At the r2SCAN with HSE06 band edges level, Ni replacing Zn in cubic ordered Mg₀.₁₂₅Zn₀.₈₇₅Se in F4̄3m (ordered alloy, 24g site with 4-fold Se coordination, mean distance 2.46 Å, atoms exchanged with the pure elemental phases) (remark: not checked against measurements) shows a defect formation energy E^f for a mid-gap Fermi level of 1.50 eV and a most stable charge state with the Fermi level at midgap of 0.00 e.